First-principles data

Within HSE, an interfacial N dangling bond backed by two Si and one Al, with F added, in Si$_3$N$_4$ on the polar faces of Al$_{0.25}$Ga$_{0.75}$N (1.1 Å into the amorphous Si3N4 from interface 1, the metal face, (0001), of Al0.25Ga0.75N against Si3N4) (remark: one site in one model; the site was built around H, so may be tight; a lower structure may be missing; the passivant doesn't stay bonded at the defect; the defect moves or rebonds away from this site; not checked against measurements) is found to have an E$_b$ (>0 bound) vs. interstitial F at 4.7 Å in a-Si$_3$N$_4$, E$_F$ at mid-gap of Al$_{0.25}$Ga$_{0.75}$N of -0.98 eV and a fluorine binding energy relative to the interstitial 4.7 Å inside amorphous Si$_3$N$_4$, with the Fermi level at the Al$_{0.25}$Ga$_{0.75}$N conduction band minimum (positive if bound) of -1.01 eV.